HSE06 predicts that a full-Heusler Ba2AuSb(1 1 0) slab (film thickness 5.7 Å) has a surface energy γ of 0.44 J m⁻².

EAM (force field) predicts that the (1 1 0) surface of Mg-Cu-Al compound Mg2CuAl in P4mm (film thickness 4.2 Å) has a surface energy γ of 0.79 J m⁻².